DFT results

AuLiCuPSe4 (I-4), +1.5% uniaxial strain along [001], other dimensions held by hybrid DFT (HSE06) => average nearest-neighbor distance 2.351 Å, shortest Cu nearest-neighbour distance 2.437 Å, distance from Cu to its farthest first-shell neighbor 2.437 Å
CdZn5SSe5 (Cm), shear strain of +2.4% between the [001] and [010] directions by DFT (PBEsol) => average nearest-neighbor distance 2.413 Å, shortest S nearest-neighbour distance 2.317 Å, distance from S to its farthest first-shell neighbor 2.367 Å
KBrCl2 (R-3m), +1.5% shear strain between [1-100] and [0001] by DFT (r2SCAN) => average nearest-neighbor distance 2.599 Å, shortest Cl nearest-neighbour distance 2.411 Å, distance from Cl to its farthest first-shell neighbor 2.411 Å
Zn2GeO4 (Pbam), on the lattice of Zn2SiO4 by DFT (r2SCAN) => average nearest-neighbor distance 1.894 Å, average distance from the Ge site to its 6 nearest neighbors 1.873 Å
BiSeI (C2/m), keeping the BiSI lattice by r2SCAN+D3(BJ) => average nearest-neighbor distance 2.904 Å, average distance from the Se site to its 3 nearest neighbors 2.791 Å
GaAl3N2Bi2 (Cmm2), on the lattice of GaAl3N2Sb2 by DFT (r2SCAN) => average nearest-neighbor distance 2.159 Å, average distance from the Bi site to its 5 nearest neighbors 2.869 Å
In2Ga6Se7S (P3m1), biaxially strained by +1% in the (0001) plane, cell otherwise fixed by r2SCAN+D3(BJ) => average nearest-neighbor distance 2.493 Å, shortest In nearest-neighbour distance 2.601 Å, distance from In to its farthest first-shell neighbor 2.612 Å
FeSi-type RuSi, +1% strain along the [110] axis, no transverse cell relaxation by hybrid DFT (HSE06) => average nearest-neighbor distance 2.366 Å, shortest Si nearest-neighbour distance 2.361 Å, distance from Si to its farthest first-shell neighbor 2.943 Å
ScCuSe2 (P-421m), on the lattice of ScCuS2 by DFT (r2SCAN) => average nearest-neighbor distance 2.467 Å, average distance from the Se site to its 5 nearest neighbors 2.534 Å
CdHgZn2S4 (P-42m), shear strain of +1.8% between the [110] and [001] directions by hybrid DFT (HSE06) => average nearest-neighbor distance 2.408 Å, shortest S nearest-neighbour distance 2.364 Å, distance from S to its farthest first-shell neighbor 2.548 Å
Sc4GaN5 (Immm), on the lattice of Sc4InN5 by DFT (PBEsol) => average nearest-neighbor distance 2.235 Å, average distance from the Ga site to its 6 nearest neighbors 2.231 Å
La4Si3GeO14 (Pm), on the lattice of Y4Si3GeO14 by DFT (r2SCAN) => average nearest-neighbor distance 1.743 Å, average distance from the La site to its 7 nearest neighbors 2.397 Å
Ti4CuAg (P4/mmm), keeping the Ti4AuAg lattice by DFT (PBEsol) => average nearest-neighbor distance 2.790 Å, average distance from the Cu site to its 12 nearest neighbors 2.796 Å
Hf2HgI2Br2 (C2/m), on the lattice of Ti2HgI2Br2 by DFT (r2SCAN) => average nearest-neighbor distance 2.933 Å, average distance from the Hf site to its 8 nearest neighbors 2.906 Å
Ga2PbBr6 (R3), biaxially strained by -4.5% in the (0001) plane, cell otherwise fixed by HSE06+D3 => average nearest-neighbor distance 2.459 Å, shortest Pb nearest-neighbour distance 3.056 Å, distance from Pb to its farthest first-shell neighbor 3.057 Å
BaLa (P-6m2), keeping the BaSr lattice by DFT (PBEsol) => average nearest-neighbor distance 4.244 Å, average distance from the La site to its 12 nearest neighbors 4.265 Å
Sc2AlN3 (Immm), +3.6% strain along the [010] axis, no transverse cell relaxation by hybrid DFT (HSE06) => average nearest-neighbor distance 2.128 Å, shortest Al nearest-neighbour distance 2.091 Å, distance from Al to its farthest first-shell neighbor 2.296 Å
TiSi2-type TiGe2, biaxially strained by +2% in the (100) plane, cell otherwise fixed by DFT (r2SCAN) => average nearest-neighbor distance 2.658 Å, shortest Ti nearest-neighbour distance 2.658 Å, distance from Ti to its farthest first-shell neighbor 2.925 Å
KTlS3 (Cmc2_1), shear strain of +3.38% between the [001] and [010] directions by DFT (r2SCAN) => average nearest-neighbor distance 2.515 Å, shortest K nearest-neighbour distance 3.135 Å, distance from K to its farthest first-shell neighbor 3.658 Å
InSb2S (P-1), keeping the InSb2Se lattice by DFT (PBEsol) => average nearest-neighbor distance 2.698 Å, average distance from the S site to its 3 nearest neighbors 2.568 Å
InGaS2 (R3m), keeping the InGaSe2 lattice by r2SCAN+D3(BJ) => average nearest-neighbor distance 2.478 Å, average distance from the S site to its 3 nearest neighbors 2.478 Å
Y2SiTe (I41/amd), on the lattice of Y2SiSe by DFT (r2SCAN) => average nearest-neighbor distance 2.825 Å, average distance from the Te site to its 6 nearest neighbors 2.958 Å
LiScNiSi (F-43m), biaxially strained by +2.4% in the (001) plane, cell otherwise fixed by hybrid DFT (HSE06) => average nearest-neighbor distance 2.612 Å, shortest Si nearest-neighbour distance 2.612 Å, distance from Si to its farthest first-shell neighbor 2.612 Å
La2Pd2PSbO2 (P4mm), keeping the La2Pd2PAsO2 lattice by DFT (PBEsol) => average nearest-neighbor distance 2.391 Å, average distance from the Sb site to its 4 nearest neighbors 2.615 Å